Calculated properties

| compound | space group | functional | remark | ZnInAl–ZnHgAl mixing energy (P4/nmm endmembers as reference) [meV atom⁻¹] |
|---|---|---|---|---|
| tetragonal intermetallic Zn₂InHgAl₂ | P4mm | DFT-HSE06 | doubtful: it includes the strain energy of another functional's geometry | 0.237 |